ZnSiO3 in Pnma, #62 | SevenNet-0 (machine-learned potential) | shear modulus (Hill average) 119.9 GPa | Young's modulus (Hill average) 305.4 GPa | Poisson's ratio (Hill average) 0.274
Ba3AlInO6 in Cmcm | MACE-MPA-0 (machine-learned potential) | shear modulus (Hill average) 41.03 GPa | Young's modulus (Hill average) 107.5 GPa | highest zone-centre vibration of the computed cell 616.7 cm⁻¹ | energy of mixing from Ba3In2O6 and Ba3Al2O6 in the I4/mmm structure -15.15 meV/atom | Poisson's ratio (Hill average) 0.310 | longitudinal speed of sound in a polycrystal 5.016 km/s
Sc4TaN5 in Immm, #71 | MACE-MPA-0 (machine-learned potential) | shear modulus (Hill average) 169.0 GPa | Young's modulus (Hill average) 408.7 GPa | Poisson's ratio (Hill average) 0.209 | longitudinal speed of sound in a polycrystal 8.459 km/s | transverse speed of sound in a polycrystal 5.131 km/s | elastic Debye temperature 755.8 K
Hf8C3As2N3 in P-3m1, #164 | PET-MAD-S 1.6 (machine-learned potential) | shear modulus (Hill average) 143.0 GPa | Young's modulus (Hill average) 345.4 GPa | elastic constant C11 363.0 GPa | elastic constant C12 104.9 GPa | elastic constant C13 119.5 GPa | elastic constant C33 361.5 GPa
ordered W0.75Mo0.25C in P-6m2, #187 | PET-OMAD-S (machine-learned potential) | shear modulus (Hill average) 244.4 GPa | Young's modulus (Hill average) 596.8 GPa | elastic constant C11 626.4 GPa | elastic constant C12 185.9 GPa | elastic constant C13 197.0 GPa | elastic constant C33 821.1 GPa
MgS in I-43m, #217 | HSE06 | shear modulus (Hill average) 11.40 GPa | Young's modulus (Hill average) 31.50 GPa | elastic constant C11 49.57 GPa | elastic constant C12 41.63 GPa | elastic constant C44 22.30 GPa | Poisson's ratio (Hill average) 0.381
W2CoPt5 in Amm2, #38 | MACE-MPA-0 (machine-learned potential) | shear modulus (Hill average) 111.3 GPa | Young's modulus (Hill average) 295.9 GPa | highest zone-centre vibration of the computed cell 188.1 cm⁻¹ | energy of mixing from WCo3 and WPt3 in the P63/mmc structure -4.338 meV/atom | Poisson's ratio (Hill average) 0.330 | longitudinal speed of sound in a polycrystal 4.738 km/s
PtNi4Cu4 in I4/mmm, #139 | r2SCAN | shear modulus (Hill average) 74.35 GPa | Young's modulus (Hill average) 198.8 GPa | elastic constant C11 321.5 GPa | elastic constant C12 109.7 GPa | elastic constant C13 178.0 GPa | elastic constant C33 256.4 GPa
Pd4AgSn in C2/m | PET-OMAD-S (machine-learned potential) | shear modulus (Hill average) 45.90 GPa | Young's modulus (Hill average) 125.8 GPa | Poisson's ratio (Hill average) 0.370 | longitudinal speed of sound in a polycrystal 4.388 km/s | transverse speed of sound in a polycrystal 1.993 km/s | elastic Debye temperature 267.6 K
Mg2La8In in C2/m, #12 | PET-OMat-S (machine-learned potential) | shear modulus (Hill average) 14.23 GPa | Young's modulus (Hill average) 36.82 GPa | Poisson's ratio (Hill average) 0.294 | longitudinal speed of sound in a polycrystal 2.947 km/s | transverse speed of sound in a polycrystal 1.592 km/s | elastic Debye temperature 162.8 K
Ta2Mn3Ni in P6_3/mmc, #194 | MACE-MPA-0 (machine-learned potential) | shear modulus (Hill average) 75.33 GPa | Young's modulus (Hill average) 202.8 GPa | elastic constant C11 331.3 GPa | elastic constant C12 202.8 GPa | elastic constant C13 134.1 GPa | elastic constant C33 370.1 GPa
Zr12In2BiSb in Fm-3, #202 | PET-OMAD-S (machine-learned potential) | shear modulus (Hill average) 35.36 GPa | Young's modulus (Hill average) 94.44 GPa | highest zone-centre vibration of the computed cell 207.8 cm⁻¹ | energy of mixing from Zr6InBi and Zr6InSb in the Pm-3 structure -1.384 meV/atom | Poisson's ratio (Hill average) 0.336 | longitudinal speed of sound in a polycrystal 4.244 km/s
Ta2Nb2Ir5 in Immm, #71 | MACE-MPA-0 (machine-learned potential) | shear modulus (Hill average) 107.3 GPa | Young's modulus (Hill average) 284.3 GPa | highest zone-centre vibration of the computed cell 191.1 cm⁻¹ | energy of mixing from Ta4Ir5 and Nb4Ir5 in the I4/mmm structure -10.40 meV/atom | Poisson's ratio (Hill average) 0.324 | longitudinal speed of sound in a polycrystal 4.853 km/s
LaRhCoAs2 in P4/nmm, #129 | SevenNet-0 (machine-learned potential) | shear modulus (Hill average) 33.10 GPa | Young's modulus (Hill average) 91.46 GPa | elastic constant C11 167.1 GPa | elastic constant C12 99.61 GPa | elastic constant C13 110.7 GPa | elastic constant C33 187.1 GPa
Ta2Co3Cu3 in Cm, #8 | EAM (force field) | shear modulus (Hill average) 64.84 GPa | Young's modulus (Hill average) 175.0 GPa | Poisson's ratio (Hill average) 0.350 | longitudinal speed of sound in a polycrystal 4.795 km/s | transverse speed of sound in a polycrystal 2.305 km/s | elastic Debye temperature 333.3 K
Ga2Al2NP3 in R3m, #160 | PBEsol | shear modulus (Hill average) 49.24 GPa | Young's modulus (Hill average) 126.5 GPa | elastic constant C11 162.2 GPa | elastic constant C12 69.33 GPa | elastic constant C13 52.75 GPa | elastic constant C33 211.2 GPa
Nb4IrRhAl6 in P-3m1, #164 | PET-OMat-S (machine-learned potential) | shear modulus (Hill average) 95.92 GPa | Young's modulus (Hill average) 238.7 GPa | highest zone-centre vibration of the computed cell 506.2 cm⁻¹ | energy of mixing from Nb2IrAl3 and Nb2RhAl3 in the P63/mmc structure 0.604 meV/atom | Poisson's ratio (Hill average) 0.244 | longitudinal speed of sound in a polycrystal 6.234 km/s
MgCu2SiS2TeSe in Cm, #8 | MACE-MPA-0 (machine-learned potential) | shear modulus (Hill average) 21.03 GPa | Young's modulus (Hill average) 56.18 GPa | highest zone-centre vibration of the computed cell 416.9 cm⁻¹ | energy of mixing from MgCu2SiS2Se2 and MgCu2SiS2Te2 in the Fmm2 structure 4.944 meV/atom | Poisson's ratio (Hill average) 0.336 | longitudinal speed of sound in a polycrystal 4.476 km/s
Y3ScAl2In2N8 in P2/m | PBEsol | shear modulus (Hill average) 63.79 GPa | Young's modulus (Hill average) 172.0 GPa | Poisson's ratio (Hill average) 0.348 | longitudinal speed of sound in a polycrystal 6.710 km/s | transverse speed of sound in a polycrystal 3.238 km/s | elastic Debye temperature 472.4 K
ordered Sc0.375In0.25Al0.375N in R3m, #160 | SevenNet-0 (machine-learned potential) | shear modulus (Hill average) 85.13 GPa | Young's modulus (Hill average) 225.4 GPa | elastic constant C11 337.9 GPa | elastic constant C12 194.2 GPa | elastic constant C13 115.3 GPa | elastic constant C33 391.4 GPa
In6GaP3As4 in R3m, #160 | PBEsol | shear modulus (Hill average) 29.96 GPa | Young's modulus (Hill average) 77.31 GPa | elastic constant C11 106.8 GPa | elastic constant C12 41.50 GPa | elastic constant C13 34.82 GPa
InO in I4/mmm, #139 | PBEsol | shear modulus (Hill average) 23.33 GPa | Young's modulus (Hill average) 64.55 GPa | elastic constant C11 110.8 GPa | elastic constant C12 104.7 GPa | elastic constant C13 57.14 GPa | elastic constant C33 169.0 GPa
LaScAs2Te2 in Pmn2_1, #31 | MACE-MPA-0 (machine-learned potential) | shear modulus (Hill average) 29.89 GPa | Young's modulus (Hill average) 76.31 GPa | highest zone-centre vibration of the computed cell 191.7 cm⁻¹ | energy of mixing from ScAsTe and LaAsTe in the Pnma structure 26.75 meV/atom | Poisson's ratio (Hill average) 0.277 | longitudinal speed of sound in a polycrystal 3.920 km/s
ordered Cd0.75Hg0.25S0.75Te0.25 in Pmm2, #25 | PET-MAD-S 1.6 (machine-learned potential) | shear modulus (Hill average) 16.08 GPa | Young's modulus (Hill average) 43.82 GPa | Poisson's ratio (Hill average) 0.362
Pd3AgO6 in Cmmm | MACE-MPA-0 (machine-learned potential) | shear modulus (Hill average) 48.63 GPa | Young's modulus (Hill average) 131.3 GPa | highest zone-centre vibration of the computed cell 576.0 cm⁻¹ | Poisson's ratio (Hill average) 0.350 | longitudinal speed of sound in a polycrystal 5.402 km/s | transverse speed of sound in a polycrystal 2.592 km/s
ordered KMgAs0.5Sb0.5 in P4mm, #99 | r2SCAN | shear modulus (Hill average) 17.93 GPa | Young's modulus (Hill average) 44.08 GPa | elastic constant C11 65.20 GPa | elastic constant C12 7.64 GPa | elastic constant C13 15.06 GPa | elastic constant C33 40.99 GPa
PdSbF6 in Fm-3m | PET-MAD-S 1.6 (machine-learned potential) | shear modulus (Hill average) 5.49 GPa | Young's modulus (Hill average) 15.87 GPa | elastic constant C11 67.95 GPa | elastic constant C12 38.17 GPa | elastic constant C44 2.39 GPa | Poisson's ratio (Hill average) 0.445
HfNbCSn in P6_3mc, #186 | MACE-MPA-0 (machine-learned potential) | shear modulus (Hill average) 93.24 GPa | Young's modulus (Hill average) 238.0 GPa | elastic constant C11 298.1 GPa | elastic constant C12 129.1 GPa | elastic constant C13 109.2 GPa | elastic constant C33 304.4 GPa
Ta3NbV in C2/m | PET-OMat-S (machine-learned potential) | shear modulus (Hill average) 24.34 GPa | Young's modulus (Hill average) 69.81 GPa | Poisson's ratio (Hill average) 0.434
Ca3Ag2Ge4 in C2/m, #12 | MACE-MPA-0 (machine-learned potential) | shear modulus (Hill average) 22.15 GPa | Young's modulus (Hill average) 58.12 GPa | Poisson's ratio (Hill average) 0.312 | longitudinal speed of sound in a polycrystal 4.002 km/s | transverse speed of sound in a polycrystal 2.092 km/s | elastic Debye temperature 245.6 K
Ti2CoNi3Al10 in Amm2, #38 | MACE-MPA-0 (machine-learned potential) | shear modulus (Hill average) 83.30 GPa | Young's modulus (Hill average) 206.5 GPa | highest zone-centre vibration of the computed cell 395.9 cm⁻¹ | energy of mixing from TiNi2Al5 and TiCo2Al5 in the I4/mmm structure -1.498 meV/atom | Poisson's ratio (Hill average) 0.239 | longitudinal speed of sound in a polycrystal 7.344 km/s
Ni2B in Fm-3m, #225 | PET-OMat-S (machine-learned potential) | shear modulus (Hill average) 66.20 GPa | Young's modulus (Hill average) 180.9 GPa | elastic constant C11 479.7 GPa | elastic constant C12 97.72 GPa | elastic constant C44 26.35 GPa | Poisson's ratio (Hill average) 0.366